## NaLiTaVO6 (R3)
PBE+U results
remark: doubtful: it includes the strain energy of another functional's geometry
ΔE_mix vs. R3 Li2TaVO6 and R3 Na2TaVO6: 14.32 meV per atom